optB88-vdW gives Al2CO (11-20) (space group P-6m2) (8.6 Å film) an electron affinity of 3.10 eV.